DFT results

When perovskite BaTiO3 with 2 Y for Ba and 2 Al for Ti in 8 formula units (one quasi-random cell, stress-free, space group Cm, pseudocubic axes a ≤ b ≤ c, single domain at 0 K and fixed strain) is calculated with DFT (LDA) (remark: the same calculation in r2SCAN+rVV10 missed its lab check; the cell is polar, so this may be a frozen ferroelectric's response), the dielectric constant along b between fields of ±1 MV/cm is 90.1, the induced polarization along b at 1 MV/cm (stiffer sense) is 7.67 μC/cm2, the b-axis energy storage density (ESD) at 1 MV/cm in the stiffer sense is 3.73 J/cm³, the P(1 MV/cm) − P(0) along the softer sense of b is 8.12 μC/cm2 and the dielectric energy density at 1 MV/cm applied in the more easily polarised sense of the b axis is 3.91 J/cm³.
When rocksalt MgO with 8 Mg replaced by Cd in a supercell of 16 formula units (single SQS realization, relaxed to zero stress then held at constant strain, P1 symmetry, a ≤ b ≤ c in the pseudocubic frame, monodomain state at 0 K) is calculated with r2SCAN+rVV10 with PBEsol's Born charges and ε∞ (remark: not checked against measurements; r2SCAN+rVV10 misses the rise in permittivity seen in real (Be,Mg)O films), the ΔD/(ε0 ΔE) along c between E = ±1 MV/cm is 27.2, the induced polarization at 1 MV/cm in the stiffer direction along the c axis is 2.27 μC/cm2, the electrostatic energy density stored under a c-axis field of 1 MV/cm in the stiffer sense is 1.11 J/cm³, the field-induced polarisation along c at 1 MV/cm, softer sense is 2.37 μC/cm2 and the ESD at 1 MV/cm (along c, softer polarity) is 1.17 J/cm³.
When perovskite BaTiO3 with 1 Ba replaced by Pb in a supercell of 8 formula units (stress-free R3m reference state, axes apc ≤ bpc ≤ cpc, monodomain at 0 K, fixed-strain boundary conditions) is calculated with r2SCAN+rVV10 with PBEsol's Born charges and ε∞ (remark: this method missed its lab check; the field probably drives it into or near another form; the cell is polar, so this may be a frozen ferroelectric's response), the ΔD/(ε0 ΔE) along c between E = ±1 MV/cm is 76.6, the induced polarization at 1 MV/cm in the stiffer direction along the c axis is 4.82 μC/cm2, the electrostatic energy density stored under a c-axis field of 1 MV/cm in the stiffer sense is 2.29 J/cm³, the field-induced polarisation along c at 1 MV/cm, softer sense is 8.58 μC/cm2 and the ESD at 1 MV/cm (along c, softer polarity) is 5.07 J/cm³.
When rocksalt MgO with 8 Mg replaced by Be in a supercell of 16 formula units (single SQS realization, relaxed to zero stress then held at constant strain, P1 symmetry, a ≤ b ≤ c in the pseudocubic frame, monodomain state at 0 K) is calculated with DFT (LDA) (remark: not checked against measurements; the rock-salt cell is probably only metastable; the rock-salt cell is far from its ideal form; r2SCAN+rVV10 misses the rise in permittivity seen in real (Be,Mg)O films), the dielectric constant along a between fields of ±1 MV/cm is 9.47, the field-induced polarization along a at 1 MV/cm (stiffer sense) is 0.75 μC/cm2, the energy stored per unit volume at 1 MV/cm along a, in the less easily polarised sense is 0.37 J/cm³, the induced polarization along the a axis at 1 MV/cm for the softer field polarity is 0.75 μC/cm2 and the volumetric energy density on charging to 1 MV cm⁻¹ in the dielectrically softer sense along a is 0.38 J/cm³.
When rutile TiO2 with 2 In for Ti and 1 O vacancy in 16 formula units (lowest arrangement found, stress-free, space group P1, the ideal rutile cell's axes a ≤ b, single domain at 0 K and fixed strain) is calculated with DFT (LDA) (remark: the same calculation in r2SCAN+rVV10 missed its lab check; the rutile cell can't hold a distortion that may lower it; undoped rutile TiO2 comes out much too soft), the ΔD/(ε0 ΔE) along c between E = ±1 MV/cm is 154, the induced polarization at 1 MV/cm in the stiffer direction along the c axis is 13.24 μC/cm2, the electrostatic energy density stored under a c-axis field of 1 MV/cm in the stiffer sense is 6.52 J/cm³, the field-induced polarisation along c at 1 MV/cm, softer sense is 13.92 μC/cm2 and the ESD at 1 MV/cm (along c, softer polarity) is 6.98 J/cm³.
We ran r2SCAN+rVV10 with PBEsol's Born charges and ε∞ on a coherent, periodic (111) multilayer of perovskite-phase CaTiO3 and CaHfO3 (stress-free P21/c phase, 3/1 cation-plane repeat, pseudocubic a ≤ b ≤ c, monodomain, clamped (constant strain) at 0 K) (remark: this method missed its lab check; r2SCAN+rVV10 overestimates undoped CaTiO3's permittivity) and found that its effective dielectric permittivity across the layers for a field swing of ±1 MV/cm is 86.5, its out-of-plane ΔP at E = 1 MV/cm is 7.57 μC/cm2 and its volumetric energy density on charging to 1 MV cm⁻¹ perpendicular to the layer planes is 3.70 J/cm³.
When Sr5Sn4O13 (Ruddlesden-Popper) (clamped (fixed-strain) response of stress-free Cmc2_1, a ≤ b on the ideal Ruddlesden-Popper axes, one domain, 0 K) is calculated with DFT-PBEsol (remark: not checked against measurements), the dielectric constant along b between fields of ±1 MV/cm is 17.2, the induced polarization along b at 1 MV/cm (stiffer sense) is 1.43 μC/cm2, the b-axis energy storage density (ESD) at 1 MV/cm in the stiffer sense is 0.71 J/cm³, the P(1 MV/cm) − P(0) along the softer sense of b is 1.44 μC/cm2 and the dielectric energy density at 1 MV/cm applied in the more easily polarised sense of the b axis is 0.72 J/cm³.
We ran DFT (LDA) on rocksalt ZnO with 1 Zn replaced by Be in a supercell of 16 formula units (stress-free R3m reference state, axes apc ≤ bpc ≤ cpc, monodomain at 0 K, fixed-strain boundary conditions) (remark: not checked against measurements) and found that its ΔD/(ε0 ΔE) along c between E = ±1 MV/cm is 23.7, its induced polarization at 1 MV/cm in the stiffer direction along the c axis is 2.00 μC/cm2, its electrostatic energy density stored under a c-axis field of 1 MV/cm in the stiffer sense is 1.00 J/cm³, its field-induced polarisation along c at 1 MV/cm, softer sense is 2.02 μC/cm2 and its ESD at 1 MV/cm (along c, softer polarity) is 1.02 J/cm³.